formula	symmetry	case	functional	remark	largest spin moment on one atom [μB]
RuBaO3	Imma, #74	-	HSE06	-	1.366
RuNiLaBaO6	I-4, #82	(100) facet, 11.1 Å thick film	r²SCAN	-	1.762
Ca2Nb2O7	Fd-3m	Te substituting for Ca, 1 in 8	HSE06	doubtful: two programs disagree under PBEsol	0.566
cubic MnCsCl3	-	-	LDA	-	4.150
TeS	P1, #1	N-for-S substitution (site 3 of 3), 1 in every 12 substituted	MS1	-	0.219
TaTi2Sc3N6	C2/m, #12	vanadium-for-Ti substitution, 1 in every 6 substituted	HSE06	doubtful	1.851
NiF4	P-1, #2	-	r²SCAN	-	1.750
TiClI2	Cmcm, #63	-	r2SCAN+D3(BJ)	-	0.872
delafossite AgInO2	R-3m	Cd substituting for In, 1 in 7	r²SCAN	-	0.074
FeNa3SiCO7	P21/m, #11	-	HISS	not the ground state	4.189
GaNiTlF6	P312, #149	-	r2SCAN+rVV10	-	1.756
Pt2PuSi2	Cmme, #67	Sb-for-Si substitution (4-fold site), 1 in every 12 substituted	r²SCAN	not the ground state; doubtful: the result may have an error that comes from the set-up or the analysis	4.986
Li3OsO4	C2/m	(010) surface, 5.8 Å film	PBEsol	not the ground state; doubtful: the cell isn't fully relaxed	1.325
W2BiAgO8	C2/m, #12	neutral H in an interstitial position, supercell size: 24 atoms	r²SCAN	doubtful: the result may have an error that comes from the set-up or the analysis	0.392
Ta2CuO6	Imm2, #44	-	N12	-	0.524
MnCdBr4	R-3m, #166	-	r2SCAN+rVV10	-	4.527